Simulation summary

r2SCAN+SOC run on tetragonal SrAg4(1 0 0) (space group I4/mmm, #139), film 4.3 angstroms in thickness finished: computed VBM–CBM gap = 0.0 eV
r2SCAN run on orthorhombic CoPdZnO4 (space group Imma, #74), Cd-for-Zn substitution (Cd_Zn), 1 in every 4 substituted finished: N(E) within ~0.4 eV of E_F = 0.128 states/eV per atom, highest spin moment of any atom = 0.536 μ_B
HSEsol run on monoclinic LaHS2(0 1 0) (space group P21/m, #11), film 13.2 angstroms in thickness finished: computed direct band gap = 3.661 eV
HSE06 run on hexagonal Hf3Zr3GaBi2 (space group P-62m, #189) finished: N(E) within ~0.4 eV of E_F = 0.303 states/eV per atom